First-principles data

1. surface dissociation step CH3OH* + * → CH2OH* + H* on Al/Ir-terminated IrAl(110): harmonic transition-state theory on optB88-vdW//rev-vdW-DF2 (remark: the same calculation in rev-vdW-DF2 missed its lab check on barriers) log10 of the forward rate constant in s⁻¹ (200 °C) 2.9, log10 of the forward rate constant in s⁻¹ (300 °C) 4.4, log10 of the forward rate constant in s⁻¹ (400 °C) 5.5, log10 of the backward rate constant in s⁻¹ (300 °C, per site at unit coverages) 2.2, log10 of the reaction probability per collision from the gas (300 °C) -4.9
2. the reaction Ir(MeCp)(chd)* + O* → Ir(cyclo[C(CH2)CHCHCHCH])(chd)* + OH* on Ir(211), chd: 1,3-cyclohexadiene: harmonic transition-state theory on RPBE//rev-vdW-DF2 log10 of the forward rate constant in s⁻¹ (200 °C, per site at unit coverages) -13.4, log10 of the forward rate constant in s⁻¹ (300 °C, per site at unit coverages) -8.9, log10 of the forward rate constant in s⁻¹ (400 °C, per site at unit coverages) -5.7
3. CHCHC(CCH)CHC(ads) → CHCC(CH)CHC(ads) + CH(ads) on Ru(10-15): harmonic transition-state theory on rev-vdW-DF2 (remark: this method missed its lab check on barriers) log10 of the forward rate constant in s⁻¹ (200 °C) 2.0, log10 of the forward rate constant in s⁻¹ (300 °C) 4.0, log10 of the forward rate constant in s⁻¹ (400 °C) 5.4, log10 of the backward rate constant in s⁻¹ (300 °C, per site at unit coverages) 2.3
4. the reaction SiCl2F* → SiClF* + Cl* on Si-terminated tetragonal MoSi2(112): harmonic transition-state theory on RPBE//rev-vdW-DF2 (remark: the saddle has no imaginary mode on a rigid slab) log10 of the forward rate constant in s⁻¹ (200 °C) 7.3, log10 of the forward rate constant in s⁻¹ (300 °C) 8.1, log10 of the forward rate constant in s⁻¹ (400 °C) 8.8, log10 of the backward rate constant in s⁻¹ (300 °C, per site at unit coverages) 7.4
5. the reaction MoO2Cl2* → MoO2Cl* + Cl* on Mo(110) precovered with 14.3 Zn per nm², 1.12 nm² cell: harmonic transition-state theory on RPBE//rev-vdW-DF2 (remark: may be too fast, as any rise to the separated fragments isn't counted) log10 of the forward rate constant in s⁻¹ (200 °C) 11.2, log10 of the forward rate constant in s⁻¹ (300 °C) 11.5, log10 of the forward rate constant in s⁻¹ (400 °C) 11.7, log10 of the reaction probability per collision from the gas (300 °C) -6.2
6. the reaction CCHCHCCHCHCH2CO* + O* → CCHCHCCHCHCHCO* + OH* on Rh(211): harmonic transition-state theory on r2SCAN+rVV10//rev-vdW-DF2 (remark: the same calculation in rev-vdW-DF2 missed its lab check on barriers; the slab's lower magnetic state isn't used) log10 of the forward rate constant in s⁻¹ (200 °C, per site at unit coverages) -1.5, log10 of the forward rate constant in s⁻¹ (300 °C, per site at unit coverages) 1.1, log10 of the forward rate constant in s⁻¹ (400 °C, per site at unit coverages) 2.9, log10 of the backward rate constant in s⁻¹ (300 °C, per site at unit coverages) -2.1
7. CH2NH(ads) → CH2N(ads) + H(ads) on Si-terminated IrSi(011) (axes b < a < c): harmonic transition-state theory on RPBE//rev-vdW-DF2 log10 of the forward rate constant in s⁻¹ (200 °C) 5.9, log10 of the forward rate constant in s⁻¹ (300 °C) 7.4, log10 of the forward rate constant in s⁻¹ (400 °C) 8.5, log10 of the backward rate constant in s⁻¹ (300 °C, per site at unit coverages) 6.7, log10 of the reaction probability per collision from the gas (300 °C) -2.9